DFT results

[PBEsol] SnKH (P21/m, No. 11): v_t (polycrystal) = 1.724 km s⁻¹, Debye temperature derived from elastic moduli = 190.9 K